{"compound": "ordered Ga0.5Al0.5N", "space_group": "R3m", "system": "+1% (10-10) biaxial strain", "method": "LMBJ", "computed direct band gap [eV]": 3.522}